DFT results

1. AlInAs2 (space group No. 38), Sn at the In position (Sn_In) (8-fold site), 1 out of 12: PBEsol electronic density of states near the Fermi level (within about 0.4 eV) 0.334 states/eV per atom
2. L12 Rh3Ta: HSE06 electronic density of states near the Fermi level (within about 0.4 eV) 0.395 states/eV per atom